Simulation summary

Compound, Space group, Theory, Result
NiRhTe4, C2/m, r2SCAN+rVV10, calculated energy gap 0.00 eV
ZrNiAs2, P4/nmm, DFT-r2SCAN, size of the Ni NMR quadrupolar coupling CQ 10.9 MHz; highest pure quadrupole resonance frequency of nickel 5.45 MHz
NaScS2, R-3m, DFT-r2SCAN, ab-plane hole mass 0.52 m_0; effective hole mass along the crystallographic c axis 5.6 m_0
Am(SO4)(OH), P21/c, DFT-r2SCAN, H–O nearest-neighbor distance 0.97 Å; S–O nearest-neighbor distance 1.46 Å; Am–O nearest-neighbor distance 2.38 Å
Li4Zn(NH2)6, C222_1, DFT-r2SCAN, energy separation ΔE to the next valence band 0.00 eV
C6H8MnO4S2, P2_12_12, r2SCAN+rVV10, occupation n_3d per Mn atom 5.2; barycentre of the filled part of the Mn 3d band referenced to the valence band edge Ev -1.84 eV; occupation n_1s per H atom 0.6; barycentre of the filled part of the H 1s band referenced to the valence band edge Ev -6.71 eV; occupation n_2p per C atom 2.5; barycentre of the filled part of the C 2p band referenced to the valence band edge Ev -6.71 eV
Pd8Cu2Bi, C2/m, DFT-r2SCAN, size of the Bi NMR quadrupolar coupling CQ 148 MHz; highest pure quadrupole resonance frequency of bismuth 23.8 MHz
Sc2ZrPdO, P4/mmm, DFT-r2SCAN, main component Vzz of the EFG tensor at Sc -1.65 ×10²¹ V/m²; quadrupole asymmetry parameter for scandium 0.91; size of the Sc NMR quadrupolar coupling CQ 8.77 MHz; highest pure quadrupole resonance frequency of scandium 1.71 MHz; main component Vzz of the EFG tensor at Zr -2.19 ×10²¹ V/m²; quadrupole asymmetry parameter for zirconium 0.00
CeMgPdSi2, I-4m2, DFT-HSE06, calculated energy gap 0.00 eV
Ca2Pd2Cu, Fdd2, DFT-r2SCAN, small-sphere absorption in water over the 400–700 nm range 25 μm²/μm³; small-sphere absorption in water over the 700–1350 nm range 7.6 μm²/μm³
BiTa(P2O7)2, P2_1/c, r2SCAN shifted to the HSE06 gap, real part of the refractive index for E ∥ b at 589 nm 1.70; n at 589 nm along the indicatrix axis 27° from the crystallographic c axis 1.70; index of refraction at 26° to the a-axis for a wavelength of 589 nm 1.74
Ca6MgZn5, Cmmm, DFT-r2SCAN, Ca–Zn nearest-neighbor distance 3.13 Å; Ca–Mg nearest-neighbor distance 3.27 Å